DFT results

## monoclinic ZrO2 (space group P21/c), Ge on Zr's site next to La on Zr's site, charge -1, atom: Ge with 6 O at 1.83 to 2.04 Å, part of the defect
HSE06 ΔSCF on r2SCAN geometries results
remark: such values missed their lab check
Ge 2p XPS chemical shift vs. Ge on the Zr site (q = 0): -0.25 eV